DFT results

free pair of neutral sulfur and copper atoms, lowest-lying state found, measured from the free-atom dissociation limit
functional: scalar-relativistic r2SCAN
remark: not checked against measurements
interaction energy (0.2 Å apart): 8809.6 eV
interaction energy (0.25 Å apart): 5505.3 eV
interaction energy (0.3 Å apart): 3585.4 eV
interaction energy (0.35 Å apart): 2402.9 eV
interaction energy (0.4 Å apart): 1667.8 eV
interaction energy (0.45 Å apart): 1200.3 eV

Al2O3/SiO2/(001) Si heterostructure, O atom (bonded to 2 Si at 1.61 to 1.65 Å with an angle of 138°; 3.4 Å from the defect's centre; 0.8 Å into the amorphous SiO2 from the Si/SiO2 interface at the channel's lower face) at a Si dangling bond (backed by three Si) (charge 0; spin moment 1 μB; 0.7 Å into the Si from the Si/SiO2 interface at the channel's lower face) in a stack
functional: PBEsol ΔSCF on HSE06 geometries
remark: atoms' shifts narrowly missed their lab check; one small model of the interface
initial-state part of the O 1s shift (relative to the mean line inside the amorphous SiO2 on the channel's upper face without the defect): -0.20 eV
final-state (screening) part of the O 1s shift (relative to the mean line inside the amorphous SiO2 on the channel's upper face without the defect): -0.84 eV